DFT results

Within r²SCAN+rVV10, the band of the bend of OH bonded to Si (mixed with the Si-O stretch of OH bonded to Si; motion of the slab's own bonds; the lower in wavenumber of 2 such; 2 modes per cell) at the reacting site after the step O-H* + O-Ru(C5H5)* → (O)2Ru* + CpH (earlier: RuCp2 binds at O-H and loses Cp as CpH) on amorphous SiO<sub>2</sub> with 4.1 OH/nm² (cell covering 1.5 square nanometres) (remark: one small patch, and a learned potential made the glass; the product may have lower forms) is found to have a portion of the band attributable to the stated motion of 66 %.